- SiH₄ adsorbate on NH₂/NH-terminated β-Si₃N₄(101̄0) (4.5 NH₂ nm⁻², 4.5 NH nm⁻²), molecular adsorbate, areal density 0.76 nm⁻²: rev-vdW-DF2//r2SCAN+rVV10 (remark: not checked against measurements) electronic adsorption energy ΔE_ads, exothermic negative -0.28 eV